Computed values

[r2SCAN+rVV10] α-cristobalite SiO₂(101) with 4.9 × 10¹⁴ Si-CH₃ cm⁻², etch step (*O)3Si(CH3) + HCl(g) → (*O)2SiCl(CH3) + *OH (HCl breaking the Si-O back bond), supercell cross-section 1.63 nm²: vacuum-referenced highest occupied eigenvalue of the slab prior to the step = -7.32 eV, lowest unoccupied level of the slab relative to the vacuum level before reaction = -0.64 eV, change in the slab's outward dipole per simulation cell on going from the unreacted surface to the saddle point = -0.31 e Å
[r2SCAN+rVV10] bare β-Si3N4(0001), reaction SiH(NMe2)3 → SiH(NMe2)2* + NMe2* (dissociative adsorption), 1.50 nm² cell: position of the slab's highest filled level on the vacuum scale prior to the reaction step = -6.21 eV, slab LUMO energy relative to vacuum before the reaction step = -3.34 eV, μz(TS) − μz(initial surface) per cell with z pointing out of the surface = 1.31 e Å